## titanium disilicide (space group Cmcm), vacancy-assisted Ir migration, substituting for Ti, with an Ti vacancy partner, cell setting a < c < b
RPBE on r2SCAN geometries results
remark: not checked against measurements; activation energies built on it missed their lab check
E_m along [100]: 3.77 eV
upper limit of the migration energy within the (010) plane: 4.22 eV
upper bound on the barrier to 3D long-range migration, E_m: 5.66 eV
maximum saddle-point energy of the dopant-moving jumps, with the lowest dopant–vacancy pair as zero: 3.77 eV

## diffusion of the interstitial C along the coincidence interface of Al3Sc(111) with N-terminated wurtzite AlN(000-1), matched at 4:13 surface cells, rotated by 13.9°, AlN strained by 3.2% and 3.2%
PBEsol results
remark: the same calculation in r2SCAN missed its lab check; an idealized interface
E_m along [10-1]: 1.58 eV
E_m along [-12-1]: 1.58 eV
minimum migration barrier over directions, relative to the bulk value: -0.32 eV
migration barrier in the easiest direction minus the bulk's, plus the segregation energy: -1.49 eV

## diffusion of the pair of substitutional Ti and a vacancy on Si sites along the (112)[1-10] symmetric tilt grain boundary in C11b WSi2
r²SCAN results
remark: not checked against measurements; may depend on the cell's width
E_m along [1-10]: 2.65 eV
minimum migration barrier over directions, relative to the bulk value: 1.39 eV
migration barrier in the easiest direction minus the bulk's, plus the segregation energy: -0.74 eV

## diffusion of the As interstitial or interstitialcy along the Σ5 (210)[001] symmetric tilt grain boundary in diamond-cubic Si, with charge 0
r²SCAN results
remark: not checked against measurements; a filled level lies in the conduction band, so the defect's own charge may not be the cell's
E_m along [001]: 0.92 eV
minimum migration barrier over directions, relative to the bulk value: 0.76 eV
migration barrier in the easiest direction minus the bulk's, plus the segregation energy: -1.01 eV